formula	symmetry	system	functional	structural energy difference, rocksalt (RS) minus this structure [meV atom⁻¹]
hexagonal gallium monophosphide	-	-	r²SCAN	486
wurtzite lithium iodide	-	type: rock salt	r²SCAN	23
wurtzite CdTe	P63mc	-	r²SCAN+rVV10	116
wurtzite AlN	P63mc	-	r²SCAN	168